compound  space group  system  functional  remark  result
I-covered Cu(100) at a coverage of 11.8 I atoms/nm², starting from the clean surface  -  reaction I(g) → I(surface), 1.01 nm² cell  r2SCAN+rVV10  this method missed its lab check; a rebuilt layer, which a real surface needn't reach  average reaction energy from zero to this coverage -2.32 eV
the gas-phase dissociative ionization e⁻ + CO(OH)2 → HOCO2⁺ (rearranged) + H + 2 e⁻  -  parent molecule: carbonic acid  ωB97M-V//ωB97X-D3(BJ)  a structure keeps a stray imaginary mode  thermochemical threshold at 0 K 16.01 eV
gas-phase reaction cyclo[CH(SiI3)CHCHCHCH] → cyclo[CHCHCHCHCHI] + SiI2  -  -  RPBE//PBE0-D3(BJ)  the same calculation in ωB97M-V missed its lab check on main-group barriers  enthalpy barrier at 298 K for one step 217.1 kJ mol⁻¹
F atom loss from gaseous HfF$_3$Cl to form HfF$_2$Cl  -  -  r2SCAN-D4//ωB97X-D3(BJ)  not checked against measurements  bond dissociation energy D_0 6.89 eV
hydroxylated rutile SnO2(110), with 4.7 terminal OH and 4.7 bridging OH per nm², after replacing 2.3 OH per nm² by F  -  1.29 nm² cell  RPBE//r2SCAN+rVV10  sensitive to the slab's thickness  E$_{vac}$(modified) − E$_{vac}$(unmodified), each relative to the potential deep in the slab 0.52 eV
substitutional Cl on Al sites at the Σ3 (112)[11̄0] STGB in CsCl-structured RuAl  -  solute concentration per unit boundary area: 4.59 nm⁻²  r2SCAN meta-GGA  -  shortest Cl-Ru contact 2.34 Å; shortest Cl-Al contact 2.91 Å; Bader charge of the Cl solute -0.56 e; change in grain boundary normal expansion with respect to the clean boundary 0.07 Å
amorphous In-Ga oxide (In:Ga = 3:1)  -  In atom (bonded to 5 O; 3.40 Å from the defect) at an O vacancy holding one H (charge +1; as H on metal; the missing O was bonded to 1 In and 2 Ga; nearest metals Ga at 1.8 Å, Ga at 2.2 Å, In at 2.3 Å, In at 3.2 Å and Ga at 3.2 Å)  LAK on r2SCAN geometries  such values missed their lab check, which had only other elements; a learned potential made the glass  C_Q(¹¹⁵In) 222 MHz
bis(1-dimethylamino-2-methyl-2-propoxo)nickel adsorbed on hydroxylated α-Al2O3(0001), with 15.3 bridging OH per nm²  -  coverage 0.73 per nm², intact  r2SCAN+rVV10  -  total Bader charge summed over the adsorbate atoms, net of nuclear charge 0.01 e; vacuum-level change caused by the adsorbate -0.16 eV
TiB2  P6/mmm  dissolved Ni, rich limits set by the pure elements or spontaneous vacancies, ignoring other compounds  r2SCAN meta-GGA  this method missed its lab check; may not be converged with the cell's size; this route is in doubt  activation energy for Ti-vacancy-mediated diffusion at equilibrium under Ti-rich conditions, referenced to the most stable site 13.33 eV; B-rich equilibrium activation enthalpy of diffusion via V_Ti, with its most stable site as the zero of energy 6.49 eV
a single Ir adatom on Co(10-10)  -  -  transition-state theory on RPBE  the same calculation in r2SCAN+rVV10 missed its lab check on barriers; only a scale, as the barrier is under 3 kT  per-path rate constant for hopping in the lowest-barrier direction at 100 °C 1.6e+11 s⁻¹; per-path rate constant for hopping in the lowest-barrier direction at 250 °C 3.5e+11 s⁻¹; per-path rate constant for hopping in the lowest-barrier direction at 400 °C 5.3e+11 s⁻¹
gaseous Si2H5(NiPr2)⁻  -  doublet, anion of: (diisopropylamino)disilane  ωB97X-D3(BJ)  the ion is at best metastable  least positive CH$_3$ fragment charge (Hirshfeld) -0.03 e; highest Hirshfeld charge on any CH$_3$ group -0.02 e; sum of Hirshfeld atomic charges within each CH group 0.01 e; Hirshfeld charge on N -0.27 e; net charge on the SiH$_2$ group from Hirshfeld population analysis -0.14 e; net charge on the SiH$_3$ group from Hirshfeld population analysis -0.53 e
gallium-doped SiGe (F-43m) with a dopant concentration of 8.7×10²⁰ atoms/cm³ (3.7% of the silicon replaced)  -  ordered alloy, periodic array of neutral dopants, at the undoped r2SCAN lattice, no spin-orbit coupling  LAK on r2SCAN geometries  not checked against measurements  E$_F$ depth below E$_V$ (undoped host in the RBA, same hole density p) 0.321 eV; electronic density of states at E$_F$ from the undoped band structure, held rigid with the same number of valence band holes 4.4e+21 per eV per cm³
zinc-blende SiGe  F-43m  interstitial Si, an ordered alloy, charge +2, atom: Si with 4 Si at 2.48 to 2.49 Å and 6 Ge at 2.85 Å, part of the defect  HSE06 ΔSCF on r2SCAN geometries  such values missed their lab check; one k-point can split like atoms by about 0.3 eV; the frozen core may make Si's shifts 10 to 20% too large  change in silicon 2p binding energy from its perfect-crystal value 1.79 eV
bare Mo(110)  -  C atom (bonded to 2 H, N and C; one of 2 alike) of intact adsorbed SiMe3(NEt2), coverage 0.89 per nm²  r2SCAN+rVV10  -  shortest C-H bond distance 1.10 Å; longest C–H bond 1.11 Å; carbon–nitrogen bond length 1.49 Å; internuclear distance of the carbon-carbon bond 1.51 Å; z − z(top heavy atom of the adsorbate-free surface) 3.0 Å
zircon-type HfSiO$_4$  -  H–Al complex (H$_\text{i}$–Al$_\text{Si}$), charge 0, C1 symmetry  RPBE at r2SCAN's lattice  -  bond length r(H–O) in the defect centre 0.993 Å; H...O separation between the hydrogen of the defect and the closest acceptor it points towards 1.893 Å
bare Ru(0001)  -  (cyclopentadienyl)tris(dimethylamido)hafnium adsorbed on a full inhibitor layer of butanoic acid (bound by nPrCOOH → C4H7O2* + ½ H2; 6.3 per nm²), less one molecule per cell,, 1.57 nm² cell  rev-vdW-DF2//r2SCAN+rVV10  not checked against measurements  E$_{ads}$ of the molecule (negative = bound) -0.51 eV
Hf in place of one Si atom in the top plane of the Ru/Si-terminated CsCl-type RuSi(110) surface  -  -  BEEF-vdW on rescaled rev-vdW-DF2 geometries  the same calculation in rev-vdW-DF2 missed its lab check on pure metals  energy to replace one silicon atom with hafnium using the elemental solids as reservoirs -0.59 eV; impurity segregation energy, E(this site) − E(same site type 4.2 Å deep) -0.25 eV
monoclinic HfO$_2$  -  H–Si complex (H$_\text{i}$–Si$_\text{Hf}$), charge 0, spin 1/2, about C1 symmetry, nucleus: O with 1 Si at 1.67 Å and 2 Hf at 2.13 to 2.18 Å, 1.67 Å from the atom with the most spin  r2SCAN on HSE06 geometries  this charge is never the stable one  ¹⁷O quadrupolar coupling constant C$_Q$ -2.85 MHz; Voronoi atomic spin population ρ 0.074 electrons
Si(110) surface with all other sites capped by H  -  band of the bend of H bonded to two Si (one mode per cell) at the reacting site after the step SiH3* → SiH* + H2(g) (at two bonded surface atoms (Ge-SiH3 and Ge-H)), 1.3 nm² cell  rev-vdW-DF2  not checked against measurements; the product may have lower forms  infrared intensity I$_⊥$ (per cell, field perpendicular to the surface plane) 1.7 km/mol
the gas-phase reaction SiCl3(NiPr2) → SiHCl3 + iPrN=CMe2  -  -  PBE0-D3(BJ)  not checked against measurements  298 K reaction enthalpy 143.8 kJ mol⁻¹; reaction entropy at 298 K and 1 bar 196 J/(mol K)
amorphous oxide of In and Zn in the atomic ratio 1:1  -  90 O atoms, defect-free, quenched sample 3  HSE06 on r2SCAN geometries  such values missed their lab check; a learned potential made the glass  avg. ¹⁷O QCC magnitude (C_Q, all sites) 2.63 MHz; site-averaged magnitude of the ¹⁷O NMR quadrupolar coupling C_Q (8 sites with 3 metal atoms in the first coordination shell) 3.69 MHz; site-averaged magnitude of the ¹⁷O NMR quadrupolar coupling C_Q (79 sites with 4 metal atoms in the first coordination shell) 2.50 MHz; site-averaged magnitude of the ¹⁷O NMR quadrupolar coupling C_Q (3 sites with 5 metal atoms in the first coordination shell) 3.31 MHz
RhBr$_3$  C2/m  -  RPBE//rev-vdW-DF2  not checked against measurements; has imaginary modes  E$_f$ (from solid Rh and Br₂ gas) -0.40 eV/atom
rhombohedral InGaZnO$_4$ (R3m) with Ta substituting for 25% of the Ga (3.1×10²¹ dopants per cm³)  -  crystal with Ga and Zn in separate layers, periodic array of neutral dopants, at the undoped r2SCAN lattice, no spin-orbit coupling  r2SCAN meta-GGA  not checked against measurements; the band is ill-defined, so it's taken as rigid; dopant states pin the Fermi level, so the carrier count is an estimate  Fermi level position above the CBM 2.204 eV
[ReO$_2$Cl$_2$(OH)(H$_2$O)] (solvent: water)  -  distorted octahedral, singlet  B3LYP-D4/C-PCM with no outer waters  -  smallest bond length between Re and Cl 2.343 Å; longest bonded Re–Cl distance 2.467 Å; shortest bond length from Re to oxo 1.690 Å; longest bond length from Re to oxo 1.699 Å; Re–OH bond length 1.883 Å; rhenium–water bond length 2.332 Å